Calculated properties

Crystal & Case & Theory & Remark & Apparent activation energy relative to the gas-phase reactant [eV] \\
\hline
the reaction HCHO* → CH2* + O* on Ru(0001) precovered with 5.9 C2H5 per nm² & 1.02 nm² cell & r2SCAN+rVV10//rev-vdW-DF2 & the same calculation in rev-vdW-DF2 missed its lab check on clean surfaces' barriers; any barrier to entering the layer is left out & 0.01 \\
reaction Mo(CH2CHCH2)Cp(CO)2* → Mo(cyclo[CCHCHCHCH])(CH2CHCH2)(CO)2* + H* on Mo(110) precovered with 11.4 O per nm² & 1.75 nm² cell & RPBE//rev-vdW-DF2 & the layer has a lower arrangement that the search missed; the layer rearranges into a higher form than its reference, and a lower one may exist & 3.67 \\